## Au2InSnSb2 (R3m), -1.5% uniaxial strain along [0001]
DFT-PBE results
mean transverse strain: 0.688 %

## GeO2 (Fddd, orthorhombic)
HSE06@PBE results
computed smallest direct gap: 4.910 eV
lab value: GeO2 (rutile, P42/mnm): band gap = 4.68 eV

## In3GaTe4 (I422), +2% biaxial strain in the (001) plane
DFT (LDA) results
volume: 29.4 Å³/atom

## SnHfS3O (Cm, monoclinic), +3.6% uniaxial strain along [010], other dimensions held
DFT-PBE results
remark: doubtful
electron effective mass: 0.39 m_e

## ordered AlP0.75As0.25 (P-4m2, tetragonal), +2.25% biaxial strain in the (001) plane
PET-OMat-S+D3(BJ) (machine-learned potential) results
energy relative to the unstrained cell: 7.665 meV/atom
mean in-plane stress, positive in tension: 2.586 GPa

## Ag12Sn3Sb (Pmm2), +0.8% uniaxial strain along [001]
DFT-r2SCAN results
lattice constant a: 4.799 Å
lattice constant b: 6.034 Å
lattice constant c: 10.51 Å
density: 9.669 g/cm³
mean distance to the nearest neighbour: 2.953 Å
shortest distance from Sn to its first shell of neighbours: 2.956 Å

## V2TlAgO6 (C2/c, monoclinic)
PBE+U results
magnetic moment: 0.00 μB/atom

## Sn2GeSiO8 (C2)
MACE-MPA-0+D3(BJ) (machine-learned potential) results
bulk modulus: 11 GPa

## calcite (CaCO3), +1.6% biaxial strain in the (0001) plane
DFT-r2SCAN results
lattice constant a: 5.102 Å
lattice constant c: 16.59 Å
density: 2.667 g/cm³
mean distance to the nearest neighbour: 1.510 Å
shortest distance from O to its first shell of neighbours: 1.293 Å
longest distance from O to its first shell of neighbours: 1.293 Å
lab value: unstrained CaCO3 (calcite, R-3c): a = 4.995, c = 17.081 Å (powder, precipitated at 25 C, no additive, XRD); unstrained CaCO3 (trigonal (marble), R-3c): density = 2.71 g/cm³

## SiP2O7 (P63/m, hexagonal), -1.5% biaxial strain in the (0001) plane
SevenNet-0 (machine-learned potential) results
energy relative to the unstrained cell: 2.319 meV/atom
mean in-plane stress, positive in tension: -2.091 GPa

## Al6GaNAs6 (Cm, monoclinic)
HSE06@PBE results
computed smallest direct gap: 1.380 eV

## Al2GaB3N6 (P3m1, trigonal)
SevenNet-l3i5 (machine-learned potential) results
formation energy: -0.78 eV/atom